{"formula": "Cs₂KMnCl₆", "sg": "I4/mmm", "xc": "r2SCAN+U+rVV10", "Curie temperature [K]": 4.0, "MFA critical temperature Tc [K]": 5.5, "magnon energy bandwidth [meV]": 1.7, "spin-wave stiffness coefficient [meV Å²]": 6.0, "Aex [pJ/m]": 0.03}
{"formula": "Sc₆IrBi₂", "sg": "P6̄2m", "xc": "r²SCAN", "Curie temperature [K]": 136, "MFA critical temperature Tc [K]": 206, "Weiss constant θ [K]": 206}